Computed values

formula	space group	method	average volume per atom [A^3/atom]
La2AsSe	Fmmm, #69	r2SCAN	29.1